Crystal & Space group & Method & Remark & Energy relative to the composition-weighted average of Ga$_2$C$_3$N$_6$ and In$_2$C$_3$N$_6$ in their R$\bar{3}$c forms [meV per atom] \\
\hline
In$_3$GaC$_6$N$_{12}$ & No. 146 & PBE+D4 & doubtful: it includes the strain energy of another functional's geometry & 7.977 \\